potassium molybdenum selenide K2MoSe4 in Pnma, no. 62
functional: r²SCAN+rVV10
computed smallest direct gap: 0.95 eV

rubidium sodium aluminum selenide RbNaAl2Se4 in I422, no. 97
functional: r²SCAN+rVV10
remark: without LO-TO splitting
highest-frequency Γ mode without LO–TO splitting: 410 cm⁻¹

cesium nickel mercury sulfide CsNi3HgS2 in R-3m, no. 166
functional: DFT-r2SCAN
E_form: -0.5 eV per atom

thallium aluminum titanium oxide TlAlTiO4 in Imm2, no. 44
functional: r²SCAN, averaged at 300 K
average effective mass of holes: 7.69 m_e

MoTe4I in P-1, no. 2
functional: rev-vdW-DF2
E_form: -0.2 eV per atom

RbH in P63/mmc
functional: DFT-r2SCAN
mass per unit volume: 2.17 g/cm3
E_compound − E_competing phases: 43 meV per atom
experiment: RbH (rock salt, Fm-3m): density = 2.6 g/cm³ (direct determination)

calcium rhodium hydride Ca2RhH7 in Fm-3m, no. 225
functional: DFT-r2SCAN
E_form: -0.5 eV per atom

palladium gallium selenide PdGa2Se4 in I4/m, no. 87
functional: DFT-r2SCAN
high-frequency dielectric constant: 8.78

SnO2 (tin(IV) oxide) in C2/m, no. 12
functional: r²SCAN+rVV10
E_form: -1.9 eV per atom
experiment: SnO2 (tetragonal, P42/mnm): formation enthalpy = -577.6 kJ/mol (298.15 K)

barium tin telluride BaSn4Te5 in I4/mmm, no. 139, temperature: 300
functional: self-consistent phonons (a learned potential corrected by PBEsol, on DFT's structure as the potential relaxed it when warm)
lowest static phonon frequency in the superlattice at 300 K (SCPH, PBEsol-corrected potential): 4 cm⁻¹
static-limit frequency of the softest cell-doubling zone-boundary mode at 300 K from SCPH with a PBEsol-corrected interatomic potential: 7 cm⁻¹
static frequency of the lowest zone-center optical phonon at 300 K (SCPH, PBEsol-corrected potential): 18 cm⁻¹
static frequency of the lowest zone-centre optic mode, provided it is polar, at 300 K from SCPH using a potential corrected to PBEsol: 18 cm⁻¹
SCPH anharmonicity score at 300 K for the structure relaxed by a PBEsol-corrected machine-learned interatomic potential: 0.48
V(300 K) from SCPH with a PBEsol-corrected MLIP: 34.20 Å3/atom

BaS3 in P-421m
functional: r²SCAN, of the electrons alone, at long wavelengths
birefringence: 0.151
refraction index: 2.369

strontium technetium phosphide SrTc2P2 in I4/mmm, no. 139
functional: DFT-PBEsol
E_form: -0.8 eV per atom

sodium thallium telluride NaTlTe in P4/nmm, no. 129
functional: r²SCAN+rVV10
percentage of the positive CTE contribution offset by negative-Grüneisen modes at 300 K (r2SCAN): 0.0 %

NaBF4 (sodium borofluoride) in I4_1/a, no. 88
functional: r²SCAN, of the electrons alone, at long wavelengths
refraction index: 1.350
birefringence: 0.001
experiment: NaBF4 (ferruccite): refractive index = 1.3012 (at 589 nm, orthorhombic)

PdSiS3 in Pmma
functional: DFT-HSE06
atomic volume: 26 Å3/atom

GaS (gallium monosulfide) in R-3m, no. 166
functional: r²SCAN+rVV10
mass per unit volume: 3.91 g/cm3
E_compound − E_competing phases: 6 meV per atom
crystal binding energy relative to isolated atoms: 3.82 eV per atom
experiment: GaS (P63/mmc): density = 3.8 g/cm³